First-principles data

CH3C(O)CHC(CH2)O adsorbed on Ir(100) by r2SCAN+rVV10//rev-vdW-DF2 (remark: the same calculation in rev-vdW-DF2 missed its lab check) -> formation energy (against CH4(g), H2O(g) and H2(g)) 3.88 eV
O(ads) on Rh(111) with an existing PF₃ coverage of 3.0 nm⁻², supercell area of 1.01 nm² by rev-vdW-DF2 (remark: this method missed its lab check on clean surfaces) -> formation energy (against H2O(g) and H2(g)) 0.27 eV, change in adsorption energy from the clean surface (positive if weaker) 0.05 eV
CH2C(O)CHC adsorbed on Al-terminated Ni2Al3(10-11) by rev-vdW-DF2 (remark: this method missed its lab check) -> formation energy (against CH4(g), H2O(g) and H2(g)) 2.59 eV
near-interface C vacancy, SiO₂ on the polar faces of 4H SiC, model no. 3, 6.4 Å into the 4H-SiC from interface 1, the Si face, (0001), of 4H-SiC against SiO2, at a site bonded to 4 Si, Fermi level at the VBM of 4H-SiC, against graphite by HSE06 (remark: one site in one model; not checked against measurements) -> formation energy (charge +2) 1.57 eV, formation energy (charge +1) 3.09 eV, formation energy (charge 0) 4.69 eV, formation energy (charge -1) 7.41 eV, formation energy (charge -2) 10.24 eV
C interstitial near the amorphous Al₂O₃/amorphous InGaZn₄O₇ interface, 2.0 Å into the amorphous Al2O3 from interface 2, bonded to 1 Al + 2 O at charge +2, bonded to 2 Al + 1 O at charge 0, Fermi level at the VBM of amorphous InGaZn4O7, against graphite by HSE06 (remark: one site in one model; not converged with the cell's size; not checked against measurements) -> formation energy (charge +1) 2.85 eV
Ru(Me-amd)(CO)2 adsorbed on Ru(10-15) precovered with 17.7 Si per nm², 1.69 nm² cell, Me-amd: N,N'-dimethylacetamidinate by rev-vdW-DF2 (remark: this method missed its lab check on clean surfaces; the surface itself rearranges; the layer rearranges into a lower form than its reference; the layer is metastable) -> formation energy (against Ru(s), CH4(g), NH3(g), H2O(g) and H2(g)) 5.42 eV, change in adsorption energy from the clean surface (positive if weaker) 1.41 eV
CH3CNCH3 adsorbed on Al-terminated NiAl(100) by rev-vdW-DF2 (remark: this method missed its lab check) -> formation energy (against CH4(g), NH3(g) and H2(g)) 1.33 eV
O vacancy near the interface of ZrO₂/SiO₂ on Si(001), 4.7 Å into the amorphous ZrO2 from interface 3, the second interface of SiO2 with ZrO2, at a site bonded to 3 Zr, Fermi level at the VBM of Si, against O2 molecules by HISS (remark: one site in one model; not checked against measurements) -> formation energy (charge +1) 6.05 eV, formation energy (charge 0) 6.72 eV
hydrogen interstitial (H_i) in the vicinity of the monolayer WSe₂/a-Al₂O₃ interface, 0.4 Å into the monolayer WSe2 from interface 2, bonded to 1 O at charge +1, bonded to 1 Al at charge -1, Fermi level at the VBM of monolayer WSe2, against H2 molecules by r2SCAN+rVV10 (remark: one site in one model; includes a wider rearrangement of the stack; not converged with the cell's size; not checked against measurements) -> formation energy (charge -1) 1.80 eV
CH3C adsorbed on Al/Ru-terminated RuAl(110) by optB88-vdW//rev-vdW-DF2 (remark: the same calculation in rev-vdW-DF2 missed its lab check) -> formation energy (against CH4(g) and H2(g)) 1.02 eV
interstitial O near the interfaces of HfO₂ on an interfacial SiO₂ layer on Si(110), 4.0 Å into the amorphous HfO2 from interface 3, the second interface of SiO2 with HfO2, bonded to 2 Hf + 1 O at charge 0, bonded to 3 Hf at charge -2, Fermi level at the VBM of Si, against O2 molecules by HSE06 (remark: one site in one model; the defect moves or rebonds away from this site; its depth differs with its charge; not checked against measurements) -> formation energy (charge -2) -2.24 eV
Hf(HCl)(NH2)Cp2Cl adsorbed on Hf/N-terminated HfN(100) by r2SCAN+rVV10//rev-vdW-DF2 (remark: the same calculation in rev-vdW-DF2 missed its lab check; an adsorbate's ring lies on the surface, and has nearly left its metal; some starts fell apart, so it may be short-lived) -> formation energy (against Hf(s), CH4(g), HCl(g), NH3(g) and H2(g)) 4.99 eV
N(CH3)2 adsorbed on Al-terminated Al3Ti(110) precovered with 11.4 C per nm², 1.4 nm² cell by optB88-vdW//rev-vdW-DF2 (remark: the same calculation in rev-vdW-DF2 missed its lab check on clean surfaces; the surface itself rearranges; an adsorbed state may be short-lived; may include a further rebuilding of the surface) -> formation energy (against CH4(g), NH3(g) and H2(g)) -0.53 eV, change in adsorption energy from the clean surface (positive if weaker) -1.19 eV
interstitial F atom close to the interface between SiO₂ and Si(001) (model no. 2), 1.3 Å within the Si at interface 1, 2 Si bonding partners in the +1 state and 1 Si in the -1 state, E_F = VBM(Si), F₂ molecule as reference by r²SCAN (remark: one site in one model; not checked against measurements) -> formation energy (charge +1) -3.79 eV
an O vacancy near the interface of orthorhombic Hf0.5Zr0.5O2(100) on amorphous Al2O3, 0.7 Å into the amorphous Al2O3 from interface 1, at a site bonded to 2 Al + 1 Hf, Fermi level at the VBM of orthorhombic Hf0.5Zr0.5O2, against O2 molecules by HISS (remark: one site in one model; not checked against measurements) -> formation energy (charge +1) 1.44 eV, formation energy (charge 0) 6.96 eV
SiH₃/NbSi₂(101̄2) (Si termination, CH₃O precoverage 7.8 nm⁻²), supercell area of 1.53 nm² by rev-vdW-DF2 (remark: this method missed its lab check on clean surfaces; the surface itself rearranges; the layer rearranges into a higher form than its reference, and a lower one may exist) -> formation energy (against SiH4(g) and H2(g)) 0.06 eV, change in adsorption energy from the clean surface (positive if weaker) 0.97 eV